[r2SCAN+rVV10] hydroxylated m-ZrO2(-111) slab with 4.5 bridge-bonded OH per nm² of surface, surface Zr atom (bonded to 6 O, and to O of the adsorbate; 1.3 Å below the adsorbate-free surface's top heavy atom) beside intact adsorbed H2O, 0.75 nm⁻² coverage (remark: a bond of the surface opens): distance from Zr to its nearest bonded O neighbour = 2.05 Å, longest Zr–O bond = 2.26 Å, substrate–adsorbate bond distance d(Zr–O) = 2.26 Å